Simulation summary

With PBEsol, we obtain for a (001) slab of TaFeP in Pnma (13.7 Å thick film) (remark: doubtful) a mean nearest-neighbour distance of 2.340 Å, a film thickness (nucleus to nucleus) of 12.52 Å and a shortest interatomic distance of 2.205 Å.
With PBE, we obtain for a (11-20) slab of Al2AsBi in R3m (6.4 Å thick film) a mean nearest-neighbour distance of 2.554 Å, a film thickness (nucleus to nucleus) of 5.141 Å and a shortest interatomic distance of 2.461 Å.